Within r2SCAN+rVV10, restructured pre-fluorinated rutile TiO2(110) carrying terminal and bridge-bonded F, following adsorption of 1.7 HF molecules per nm² (A = 1.15 nm² per surface cell) (remark: a rebuilt layer, which a real surface needn't reach; from a provisional projection; sensitive to the slab's thickness) is found to have a mean F-Ti ICOHP (added F bonded to 1 Ti) of -6.67 eV and a mean F-Ti bond order ICOBI (added F bonded to 1 Ti) of 1.02.